DFT results

| crystal | space group | system | functional | remark | formation energy with Fermi level at valence band top (charge -3) [eV] |
|---|---|---|---|---|---|
| Ba3As2P4O16 | C2/c | As_{i}, under the most favorable growth conditions for the defect | r2SCAN with HSE06 band edges | further charges may be stable | 14.19 |